Computed values

formula  space group  case  theory  theoretical energy gap at the surface [eV]
SrRu₂O₆  P3̄1m  (0001) slab, outermost layer a half-occupied layer of Sr, subsurface 3 O  r²SCAN  0.92
BaMg(CO₃)₂ (barium magnesium carbonate)  R3̄m  (011̄2) slab, outermost layer O, subsurface C, 2 O and BaMg  r²SCAN  4.09